Calculated properties

[LAK on r²SCAN geometries] amorphous oxide with a metal composition of In:Ga:Zn = 2:1:3, Ga atom (bonded to 5 O; to 4 O without the defect; 2.77 Å from the defect) at interstitial H (charge +1; as a hydroxyl; nearest metals Zn at 2.3 Å, Zn at 2.3 Å, Zn at 2.7 Å, Zn at 2.7 Å and Ga at 2.8 Å) (remark: such values missed their lab check; a learned potential made the glass): ⁷¹Ga NMR quadrupolar coupling parameter C_Q = 12.8 MHz
[DFT (PBEsol)] Al [Fm-3m], surface step with line direction [011] on the (100) plane, non-reconstructed (7 -1 1) vicinal slab, 1 ML step height, 9.9 Å terrace width (remark: the same calculation in r2SCAN+rVV10 missed its lab check; not converged with the slab's thickness or the k-mesh): E_step per period along the step = 120 meV, step energy per unit length = 42.2 meV/Å
[LAK on r²SCAN geometries] amorphous indium zinc oxide with an atomic In:Zn ratio of 1:5, O atom (bonded to 2 In and 2 Zn; 2.76 Å from the defect) at an O vacancy holding two H (charge 0; as two H on metals; the missing O was bonded to 3 In; nearest metals In at 2.0 Å, In at 2.3 Å, In at 2.8 Å, Zn at 3.5 Å and Zn at 3.6 Å) (remark: such values missed their lab check; a learned potential made the glass): ¹⁷O quadrupole coupling constant (C_Q) = 1.41 MHz
[RPBE//rev-vdW-DF2] reaction TiCpNCl2* → TiCpNCl* + Cl* on N/Ti-terminated TiN(100) (remark: this method puts whole depositions too far uphill): reaction energy for separately adsorbed reactants and products = 0.15 eV
[DD-PBE0 on HSE06 geometries] zinc-blende SiGe [F-43m], N on Si's site, an ordered alloy, charge 0, spin 1/2, about Td symmetry, nucleus: Ge with 4 Si at 2.40 Å, 5.71 Å from the atom with the most spin, mean of 12 alike (remark: the isotropic part lacks core polarization): isotropic ⁷³Ge hyperfine constant = -1.47 MHz, ⁷³Ge anisotropic hf coupling A_aniso (A∥ = A_iso + 2A_aniso) = -0.01 MHz
[r2SCAN meta-GGA] monoclinic HfO₂, space group P21/c, doped with barium (3.12% of cation sites) and containing 1.56% compensating oxygen vacancies, ε_xx = ε_yy = +1% referred to the polar phase's (111) plane, this phase's own lowest-energy orientation, one SQS realization, Hf₃₁BaO₆₃ (remark: not checked against measurements): ⟨ε^S⟩, static relative permittivity = 18.9, clamped static out-of-plane κ for a long axis about 55° and a 2-fold axis about 55° to the film normal, the normal lying in the obtuse angle = 20.8, average high-frequency dielectric constant ε_∞ = 4.69, ε_min^S (static, smallest principal value) = 16.0, median principal value of the static relative permittivity tensor, constant strain = 19.7, largest principal static dielectric constant at fixed strain = 20.9
[optB88-vdW//r²SCAN+rVV10] bare Mo(110) surface, reaction Ru(tmm)(CO)3 → C7H5O3Ru* + H* (by C-H scission; Ru(tmm)(CO)3 = tricarbonyl(trimethylenemethane)ruthenium) at a full inhibitor layer of acetic acid (bound by AcOH → C2H3O* + O* + ½ H2; 3.9 per nm²), less one molecule per cell,, surface cell area 1.54 nm² (remark: not checked against measurements): E_TS − E(separated reactants) = 0.49 eV, E_a from the adsorbed state = 0.99 eV, change in transition-state energy due to the inhibitor (inhibited − uninhibited, most favorable site on each) = 4.78 eV
[optB88-vdW//r²SCAN+rVV10] Si(110) surface with each topmost Si atom capped by one hydrogen atom, reaction Si-H* + SiH3Me → Si-SiH2Me* + H2 (SiH3Me = methylsilane), surface cell area 1.25 nm² (remark: r2SCAN+rVV10 missed its lab check on barriers; a lower path may exist): E_a from the adsorbed state = 2.51 eV, E_TS − E(separated reactants) = 2.23 eV
[r²SCAN ΔSCF on r²SCAN+rVV10 geometries] amorphous SiO₂ surface with Si-CH₃ species at an areal density of 4.1 nm⁻², C atom (bonded to 3 H and O; C-O 1.42 Å; one of 2 alike) of intact adsorbed Hf(OMe)4, at a coverage of 0.69/nm² (remark: not checked against measurements; one small patch, and a learned potential made the glass): binding-energy shift of the C 1s photoemission line relative to C attached to 3 H and one O in gaseous tetramethoxyhafnium = -1.22 eV, initial-state part of the C 1s shift (relative to C bonded to 3 H and O in gaseous Hf(OMe)4) = 0.02 eV, final-state (screening) part of the C 1s shift (relative to C bonded to 3 H and O in gaseous Hf(OMe)4) = -1.24 eV
[HSE06 hybrid DFT] monoclinic HfO₂, rhenium-for-hafnium substitution, total magnetic moment 0 μB for q = +3 and 1 μB for q = +2 (remark: such values missed their lab check): E_rel (q = +3, from the q = +2 geometry) = 0.86 eV, HR factor, q = +3, starting at the q = +2 geometry = 19, ħω_eff, charge state q = +3, along the +3/+2 configuration coordinate = 36 meV, E_rel (q = +2, from the q = +3 geometry) = 0.93 eV, HR factor, q = +2, starting at the q = +3 geometry = 21, ħω_eff, charge state q = +2, along the +3/+2 configuration coordinate = 36 meV
[rev-vdW-DF2] CHOH adsorbed on the Ru(0001) surface precovered with 9.8 × 10^14 CO/cm², supercell area of 1.02 nm² (remark: this method missed its lab check on clean surfaces): formation energy E_f with respect to gaseous CH₄, H₂O and H₂ = 0.90 eV
[HSE06 on r²SCAN geometries] amorphous indium gallium oxide with an atomic In:Ga ratio of 1:1, In atom (bonded to 5 O; 3.17 Å from the defect) at interstitial H (charge -1; as a hydroxyl; nearest metals Ga at 2.5 Å, In at 2.6 Å, Ga at 2.8 Å, In at 3.2 Å and In at 3.3 Å) (remark: such values missed their lab check, which had only other elements; a learned potential made the glass; metals trap two of the electrons, and in HSE06 such forms are almost never as stable as charge +1): ¹¹⁵In NMR quadrupolar coupling parameter C_Q = -197 MHz
[PBEsol + Boltzmann transport with electron-phonon scattering] STl [R-3m] (remark: the same calculation in r2SCAN missed its lab check; without dispersion, so weakly bound layers or chains may lie too far apart; it has a gap, or nearly one, in some functional, so may be no metal): electron-phonon resistivity at 295 K along [100] = 118 μΩ cm, phonon-limited electrical resistivity along c at 295 K = 42.4 μΩ cm, resistivity due to phonon scattering at T = 295 K (1/σ_avg, with σ averaged over directions) = 74.2 μΩ cm, electron mean free path at 295 K, ρλ/ρ_ph = 8.03 nm
[HISS + one-dimensional multiphonon theory with HSE06 coupling] zinc-blende GaAs [F-43m], P on Ga's site, net spin 1 μB at charge +1 and 0 μB at charge 0, in a metastable form at charge 0 (remark: the same atoms are lower as another defect; from an extrapolated curve; other routes probably dominate; such values missed their lab check badly, and real capture can be far faster): direct multiphonon electron capture cross-section at 300 K, charge state +1 = 2.7e-16 cm²
[DD-r²SCAN] zinc-blende AsB, arsenic–boron divacancy (Vac_As–Vac_B), ground-state structure at each charge state q (remark: not checked against measurements): lowest principal elastic dipole moment at charge 0 (positive sign: defect expands the lattice) = -6.2 eV, middle principal value of the elastic dipole tensor P_ij at q = 0 (positive = expands the crystal) = -5.6 eV, largest eigenvalue of the defect force-dipole tensor at charge 0 (positive when the defect expands the lattice) = 1.5 eV
[HSE06 hybrid DFT] GaInO₄Zn [P2/m], fluorine–fluorine complex (F_O–Fᵢ), Ga and Zn ordered in rows, charge +2, spin 1, on the O site with 2 Ga and 2 Zn at a mean 1.99 Å, about C1 symmetry, nucleus: Zn with 5 O at 1.96 to 2.13 Å, 5.05 Å from the atom with the most spin (remark: the defect's images may have set the spin's place; the isotropic part lacks core polarization): isotropic hyperfine coupling constant of ⁶⁷Zn = -13.8 MHz, ⁶⁷Zn anisotropic hyperfine constant b (A∥ = a + 2b) = 0.68 MHz
[DFT (PBEsol)] SrTiO₃ (perovskite, 8 f.u.) with 1 N-for-O and 1 F-for-O substitutions, lowest in energy of the arrangements tried, cell shape and volume relaxed, space group P1 (remark: not checked against measurements; its symmetry isn't settled): lowest Γ-point optical phonon frequency (40-atom cell, no LO-TO splitting) = 20 1/cm, Gamma-point frequency of the top optical branch (40-atom cell, nonanalytic term omitted) = 951 1/cm
[PBE0-D3(BJ)/SMD//B3LYP-D4] Ge-Sn bond oxidation in an aqueous medium with H₂O₂ as the oxidizing agent (GeSn represented by a GeF₃-SnH₃ cluster), with 3 extra water molecules treated explicitly, 1 mol L⁻¹ etchant, oxidation via a multistep mechanism (remark: this method missed its lab check): Gibbs free energy of activation ΔG‡ at 25 °C for the greatest climb from the reactants or any previously reached minimum (whether or not on the path) = 89.9 kJ/mol, common logarithm of the transition-state theory (TST) rate per bond per second in 1 molar etchant at 25 °C = -3.0
[scalar-relativistic Hartree-Fock] isolated neutral Zn–Pt atom pair, lowest potential curve found, separated-atom asymptote set to zero (remark: not checked against measurements; lacks spin-orbit coupling, which matters here): V(r = 1.6 Å) = 11.90 eV, V(r = 1.8 Å) = 4.334 eV, V(r = 2 Å) = 1.378 eV, V(r = 2.2 Å) = 0.031 eV
[HSE06 band edges on the r²SCAN+rVV10 line-up] a shorted capacitor of tetragonal (P4mm) KNbO3 (001) between Rh-ended RhAl(001) electrodes, 17 cation planes thick, ending in KO, CsCl-type RhAl strained to fit the film, abrupt single-domain model (remark: this method missed its lab check; the electrode is strained by up to 5.6%; carriers spilled into the film in r2SCAN+rVV10, so barriers and fields reflect a pinned band edge, not the interface): electron SBH at the interface on the tail side of the polarization vector = 1.11 eV, electron SBH at the interface on the head side of the polarization vector = 0.21 eV, hole SBH at the interface on the tail side of the polarization vector = 1.79 eV, p-type Schottky barrier with polarisation pointing towards the interface = 2.70 eV
[LC-ωPBE-D3(BJ)/SMD//B3LYP-D4] aqueous oxidation of the Si-H bond of Si(SiH3)(CH3)(OH)-H (a cluster model of silicon with carbon) by HO2⁻, with 3 extra water molecules treated explicitly, 1 mol L⁻¹ etchant, oxidation via a multistep mechanism (remark: this method missed its lab check): relative Gibbs energy of the pre-reactive complex (25 °C, separated reactants as zero) = -5.1 kJ/mol, ΔG of the adduct intermediate with respect to the separate reactants at 25 °C = 19.1 kJ/mol, Gibbs free energy of TS2 (H–O formation, Si–H and O–O cleavage, H transfer) relative to the separated reactants at 25 °C = 85.6 kJ/mol, ΔG_PC relative to isolated reactants (T = 25 °C) = -437.2 kJ/mol
[DFT (PBEsol)] AlPd₂Y [P6₃/mmc], at the r2SCAN equilibrium geometry: specific Sharvin conductance, (0001) plane = 0.504 ×10¹⁵ S/m², specific Sharvin conductance, (10-10) plane = 0.690 ×10¹⁵ S/m², specific Sharvin conductance, (11-20) plane = 0.668 ×10¹⁵ S/m², specific Sharvin conductance, (10-11) plane = 0.674 ×10¹⁵ S/m²
[ωB97M-V/C-PCM//B3LYP-D4] aqueous cleavage of the Si-Si bond of SiH3-SiH3 (a cluster model of silicon) by HF2⁻ with NH4⁺, alternative to the most favorable pathway found, direct with no intermediate adduct, 3 additional explicit H₂O, 1 M preformed etchant complex (remark: this method missed its lab check): ΔG‡ at 25 °C (maximum rise in G from the reactants or any prior minimum) = 108.6 kJ/mol
[ωB97M-V//ωB97X-D3(BJ)] gaseous MoCpMe(CO)3, name: tricarbonyl(cyclopentadienyl)(methyl)molybdenum: weight of Mo-centered 4d orbitals in the rearranged anion's excess-electron orbital = 53 %, weight of C-centered 2p orbitals in the rearranged anion's excess-electron orbital = 27 %, weight of O-centered 2p orbitals in the rearranged anion's excess-electron orbital = 13 %, RMS radius of the excess-electron orbital in the rearranged anion = 1.8 Å